Q: What does HSE03 give for the (10-10) surface of Fe7Co2 in P-3m1 (3.4 Å film) (remark: doubtful: it includes the strain energy of another functional's geometry)?
A: The E_surf is 2.4 J m-2.

Task: estimate the rVV10 result for a Rh_Se center in β-InSe in No. 194 (on 1 of 16 sublattice sites) (remark: doubtful).
Answer: ΔE_sub 2.5 eV

Q: What does PET-MAD-S 1.6 (machine-learned potential) give for a Cd_Te⁰ center (site 4 of 7) in CdPb3Sn3Te7 in No. 1 (28-atom simulation cell, with respect to the elemental phases)?
A: The defect formation enthalpy ΔH_f is 1.8 eV.

Q: What does N12 give for Cu4Si2Se5S in Cm (remark: doubtful: it includes the strain energy of another functional's geometry)?
A: The E_form is -0.3 eV per atom.

Q: What does HISS give for a Ti_Ca center in CaCu4In in No. 216 (on 1 of 4 sublattice sites)?
A: The electronic DOS in a window of about ±0.4 eV centered on the Fermi energy is 0.280 states/eV per atom.

Q: What does MACE-MPA-0 (machine-learned potential) give for Nb substituting for Sc in ScZrRh2 in P4/mmm (1 in 8)?
A: The ΔE_sub is 1.8 eV.

Q: What does EAM (force field) give for Fe4NiPt3 in I4/mmm?
A: The transverse sound velocity v_t of the polycrystalline aggregate is 1.838 km s⁻¹ and the elastic-constant Debye temperature T_D is 267.6 K.

Q: What does rVV10 give for a 2D sheet of S2Se4Sn2V in No. 8 (1L)?
A: The cleaving energy is 0.4 J m-2.

Task: estimate the DFT (PBEsol) result for AuSn5P4 in I4/mmm (remark: without LO-TO splitting).
Answer: maximum zone-center phonon frequency (no LO-TO splitting) 254 cm^-1

Task: estimate the r2SCAN meta-GGA result for Cd5Se4Te in I-4.
Answer: hole conductivity effective mass (directional harmonic mean) 0.227 m_e

Task: estimate the DFT (PBEsol) result for a Va_Y⁰ center (12-fold site) in BiY5Zn2 in No. 140 (32-atom simulation cell, with respect to the elemental phases).
Answer: defect formation enthalpy ΔH_f 2.1 eV

Q: What does r2SCAN meta-GGA give for a Cu_Pd⁰ center (site 3 of 3) in CuGa6Pd5 in No. 12 (simulation box of 36 atoms) (remark: doubtful: the average over energy may be far from the value at the Fermi level itself, and can even change the other way)?
A: The electronic DOS in a window of about ±0.4 eV centered on the Fermi energy is 0.276 states/eV per atom.

Q: What does r2SCAN meta-GGA give for a Va_Rb⁰ center (site 1 of 2) in CsI6Rb2Y in No. 146 (simulation box of 30 atoms)?
A: The total magnetization of the cell is 1 μ_B and the largest atomic spin magnetic moment is 0.100 μ_B.

Q: What does vdW-DF3-opt2 give for Cs3O2S2V in No. 44?
A: The computed VBM–CBM gap is 2.2 eV.

Task: estimate the MACE-MPA-0 (machine-learned potential) result for the (100) surface of La2Ni2In in P4/mbm (7.5 Å film).
Answer: E_surf 0.9 J m-2

Task: estimate the r2SCAN+SOC result for a neutral N interstitial in Y2Pt8P in Cm (33-atom cell, from the pure elements) (remark: doubtful: it includes the strain energy of another functional's geometry).
Answer: defect formation enthalpy ΔH_f 1.4 eV

Task: estimate the PBEsol+D3(BJ) result for the (110) surface of wurtzite-derived Mg2SbN3 in Cmc21 (5.1 Å film).
Answer: electron affinity (EA) 4.1 eV

Task: estimate the GAM result for a Pb2Se3Tl2(110) slab in No. 12 (8.2 Å thick layer).
Answer: valence band maximum below the vacuum level 4.5 eV

Q: What does MACE-MPA-0 (machine-learned potential) give for a Va_Sc⁰ center (8-fold site) in Sc3Si5 in No. 1 (supercell size: 32 atoms, chemical potential limit: Si-rich)?
A: The defect formation enthalpy ΔH_f is 1.5 eV.

Q: What does mBEEF give for Hf3S6Se2Zr in No. 156?
A: The computed largest eigenvalue gap in the neighborhood of the Fermi level is 0.961 eV and the computed HOMO-LUMO gap is 0.961 eV.

Task: estimate the HSE06 hybrid DFT result for CsLi3Nb2S12Ta2 in No. 12.
Answer: E_form -1.0 eV per atom

Q: What does GW (G0W0 from r2SCAN) give for CdC4N2H4Cl2 in No. 12?
A: The computed largest eigenvalue gap in the neighborhood of the Fermi level is 5.311 eV and the computed HOMO-LUMO gap is 5.311 eV.

Task: estimate the HSE06 hybrid DFT result for HfIr2Zn in No. 225 (remark: doubtful: it includes the strain energy of another functional's geometry).
Answer: E_form -0.9 eV per atom

Q: What does AM05 give for ZrTi2Fe2Cu in I4mm?
A: The computed VBM–CBM gap is 0.0 eV.

Q: What does MACE-MPA-0+D3(BJ) (machine-learned potential) give for an Al2KNbO6(001) slab in No. 15 (11.3 Å thick layer)?
A: The E_surf is 1.1 J m-2.

Task: estimate the HSE06+D3 result for a 2D sheet of InSSb in No. 8 (1L).
Answer: computed VBM–CBM gap 1.9 eV

Task: estimate the AK13 result for Al4As2GaN3 in No. 1 (remark: doubtful).
Answer: hole conductivity effective mass (directional harmonic mean) 2.412 m_e

Q: What does optB88-vdW give for a CHf2N4(11-20) slab in No. 164 (3.5 Å thick layer)?
A: The valence band maximum below the vacuum level is 5.2 eV.

Q: What does SevenNet-0+D3(BJ) (machine-learned potential) give for an As_Al⁰ center (site 1 of 7) in Al7As4P3 in No. 160 (42-atom simulation cell, with respect to the elemental phases)?
A: The defect formation enthalpy ΔH_f is 1.5 eV.

Task: estimate the HSE06 hybrid DFT result for O9Si2SnZn3 in No. 5.
Answer: volume 14 Å³/atom

Q: What does DFT (PBEsol) give for the (11-20) surface of Ni5Cu in P-6m2 (7.4 Å film)?
A: The E_surf is 2.6 J m-2.

Task: estimate the r2SCAN+D3(BJ) result for Cl4N6S3SeV2 in No. 1 (remark: doubtful).
Answer: E_form -0.4 eV per atom